Calculated properties

C substituting for Si at the (011) twin boundary in C54 TiSi2, substituting for Si 1.5 Å from the boundary plane, one solute atom per 1.13 nm², with a the shortest axis and c the longest | DFT-r2SCAN (remark: not checked against measurements) | segregation energy from its most stable form, off the lattice sites beside an empty Si site, in bulk TiSi2 (negative if bound): -0.14 eV
C in place of Si at the coincidence-lattice heterointerface of C54 TiSi2(001) and Si-terminated 3C-SiC(111), substituting for Si 0.6 Å from the interface plane, one solute atom per 0.59 nm², matched at 3:7 surface cells, rotated by 10.7°, SiC strained by 1.6% and 1%, with a the shortest axis and c the longest | DFT-r2SCAN (remark: not checked against measurements; an idealized interface, with no sites tried inside the SiC; the solute relaxes over 1 Å off that site) | segregation energy from its most stable form, off the lattice sites beside an empty Si site, in bulk TiSi2 (negative if bound): -1.77 eV